Simulation summary

The (001) surface of LiHgAsO4 (space group Cmcm) was studied in r2SCAN, where its E_vac − E_VBM equals 6.83 eV. A (0001) slab of ScGeTe3 (space group R-3) was studied in r2SCAN+rVV10, where its E_vac − E_VBM equals 5.58 eV. A (121) slab of CuPbO2 (space group Imma) was studied in r2SCAN, where its E_vac − E_VBM equals 5.30 eV. Within r2SCAN+rVV10, a (100) slab of AlTeI (space group P2_1/c) is found to have an E_vac − E_VBM of 6.33 eV. Within r2SCAN, the (10-10) surface of Cu18Sc17RhO36 (space group P-3m1) is found to have an E_vac − E_VBM of 4.88 eV. Within r2SCAN, a (110) slab of VHf5Sr24O36 (space group P-1) is found to have an E_vac − E_VBM of 2.22 eV. Within r2SCAN, the (101) surface of KNaGdTaO5 (space group P4/nmm) is found to have an E_vac − E_VBM of 4.29 eV. A (0001) slab of MnAs2O6 (space group P-31m) was studied in r2SCAN+rVV10, where its E_vac − E_VBM equals 4.88 eV. The (100) surface of rock-salt CaO (space group Fm-3m) was studied in r2SCAN, where its E_vac − E_VBM equals 4.25 eV. Within r2SCAN+rVV10, the (0001) surface of RbPt2Te3 (space group R-3m) is found to have an E_vac − E_VBM of 3.51 eV. A (010) slab of ZnCu2GeTe2S2 (space group Pmn2_1) was studied in r2SCAN, where its E_vac − E_VBM equals 4.93 eV. Within r2SCAN+rVV10, a (110) slab of chalcopyrite BeSiAs2 is found to have an E_vac − E_VBM of 5.45 eV. Within r2SCAN, a (111) slab of LiSb3O8 (space group P2_1/c) is found to have an E_vac − E_VBM of 7.57 eV. Within r2SCAN+rVV10, the (100) surface of NaSbI4 (space group C2/m) is found to have an E_vac − E_VBM of 6.46 eV. Within r2SCAN, the (101) surface of CaNb3O6 (space group Immm) is found to have an E_vac − E_VBM of 3.22 eV. A (0001) slab of ZrNF (space group R-3m) was studied in r2SCAN, where its E_vac − E_VBM equals 6.16 eV.